Zn3Au4Sc2 (C2/m) / r2SCAN meta-GGA / interband ε2 (0.5 eV): 100 / interband ε2 (0.75 eV): 61 / interband ε2 (1 eV): 43 / interband ε2 (1.25 eV): 30 / interband ε2 (1.5 eV): 20 / interband ε2 (2 eV): 14
Ce2BiCuS5 (Pnma) / r2SCAN meta-GGA / hole mass (along b): 5.8 m_e / hole mass (along c): 27 m_e / hole mass (along a): 38 m_e
Ba3Li4P4 (Immm) / r2SCAN meta-GGA / nearest neighbours (P–P): 2.25 Å / nearest neighbours (Li–P): 2.70 Å / nearest neighbours (Li–Ba): 3.23 Å / nearest neighbours (Ba–P): 3.26 Å
Y2AuIn3 (Pmm2) / r2SCAN meta-GGA / computed band gap: 0.00 eV
SnZr2Sc (P4/mmm) / r2SCAN meta-GGA / states at Fermi level with spin-orbit coupling: 1.15 per eV per atom
Ir2V3Ta3 (R32) / r2SCAN meta-GGA / interband ε2 (3 eV): 17 / interband ε2 (5 eV): 13
YCuSnSe3 (P21/m) / r2SCAN+rVV10 / density: 5.81 g/cm³
Gd2Sc2Tl2O (I4/mmm) / r2SCAN meta-GGA / states at Fermi level with spin-orbit coupling: 0.21 per eV per atom